Calculated properties

the reaction RuF5* + B* → RuF4* + BF* on Ru(0001) precovered with 23.6 B per nm² (1.02 nm² cell) was studied in harmonic transition-state theory on r²SCAN+rVV10//rev-vdW-DF2 (remark: the same calculation in rev-vdW-DF2 missed its lab check on clean surfaces' barriers; the surface itself rearranges; the layer rearranges into a higher form than its reference, and a lower one may exist; an adsorbed state may be short-lived; it may split as it lands; the layer has a lower arrangement that the search missed; the search may have missed a lower arrangement of the layer; only an estimate, as no saddle converged; may be too fast, as any rise to the separated fragments isn't counted), where its log10 of the forward reaction rate per site in s⁻¹ at unit coverages and 200 °C equals 13.0, its log10 of the forward reaction rate per site in s⁻¹ at unit coverages and 300 °C equals 13.1 and its log10 of the forward reaction rate per site in s⁻¹ at unit coverages and 400 °C equals 13.1. Within harmonic transition-state theory on r²SCAN+rVV10//rev-vdW-DF2, the reaction Co(acac)3* + H* → Co(acac)2* + Hacac* on Co/Si-terminated CoSi2(110) (Hacac: acetylacetone (enol), acac: acetylacetonate) (remark: the same calculation in rev-vdW-DF2 missed its lab check on barriers; only an estimate, as no saddle converged) is found to have a log10 of the forward reaction rate per site in s⁻¹ at unit coverages and 200 °C of 3.3, a log10 of the forward reaction rate per site in s⁻¹ at unit coverages and 300 °C of 5.1, a log10 of the forward reaction rate per site in s⁻¹ at unit coverages and 400 °C of 6.4 and a log10 of the backward rate constant in site⁻¹ s⁻¹ at 300 °C and unit coverages of -6.9. Within harmonic transition-state theory on RPBE//rev-vdW-DF2, the reaction Ir(hfac)(CO)2* → Ir(CO)2* + hfac* on Ir(111) precovered with 5.0 O per nm² (1.61 nm² cell, hfac: hexafluoroacetylacetonate) (remark: the barrier may be far too high, as the path may not begin at the reactant's lowest pose; DFT didn't follow the whole path; may be too fast, as any rise to the separated fragments isn't counted) is found to have a log10 of the forward rate coefficient in s⁻¹ at 200 °C of -10.5, a log10 of the forward rate coefficient in s⁻¹ at 300 °C of -6.5, a log10 of the forward rate coefficient in s⁻¹ at 400 °C of -3.7 and a log10 γ (reaction probability per gas-phase collision with the surface, no blocking by the layer, 300 °C) of -24.4. the reaction Rh(EtCp)(cod)* → Rh(cod)* + (EtCp)* on Rh(111) precovered with 5.7 NH per nm² (1.57 nm² cell, cod: 1,5-cyclooctadiene) was studied in harmonic transition-state theory on rev-vdW-DF2 (remark: this method missed its lab check on clean surfaces' barriers; the saddle is mainly another motion than the bond's breaking; may be too fast, as any rise to the separated fragments isn't counted), where its log10 of the forward rate coefficient in s⁻¹ at 200 °C equals 1.4, its log10 of the forward rate coefficient in s⁻¹ at 300 °C equals 3.4 and its log10 of the forward rate coefficient in s⁻¹ at 400 °C equals 4.9. the reaction Mo(cyclo[CCHCHCHCH])(CH2CHCH2)(CO)2* → Mo(CH2CHCH2)(CO)2* + cyclo[CCHCHCHCH]* on Mo(321) was studied in harmonic transition-state theory on optB88-vdW//rev-vdW-DF2 (remark: the same calculation in rev-vdW-DF2 missed its lab check on barriers; an adsorbate's ring lies on the surface, and has nearly left its metal; the saddle has no imaginary mode on a rigid slab), where its log10 of the forward rate coefficient in s⁻¹ at 200 °C equals 7.2, its log10 of the forward rate coefficient in s⁻¹ at 300 °C equals 8.3 and its log10 of the forward rate coefficient in s⁻¹ at 400 °C equals 9.0. Within harmonic transition-state theory on RPBE//rev-vdW-DF2, ZrCpCl3* + AlH2* → ZrCpCl2* + AlH2Cl* on Al-terminated D0_23-ZrAl3(110) (remark: the barrier may be too low, as DFT didn't follow the whole path) is found to have a log10 of the forward reaction rate per site in s⁻¹ at unit coverages and 200 °C of 9.8, a log10 of the forward reaction rate per site in s⁻¹ at unit coverages and 300 °C of 10.2, a log10 of the forward reaction rate per site in s⁻¹ at unit coverages and 400 °C of 10.6 and a log10 of the backward rate constant in site⁻¹ s⁻¹ at 300 °C and unit coverages of 3.0.